Q: What does HSE06@PBE give for the (11-20) facet of gallia (space group No. 148) (10.2 Å thick layer)?
A: The EA is 5.4 eV.
As measured, Ga2O3 (C2/m) has an electron affinity of 4 eV (approximate).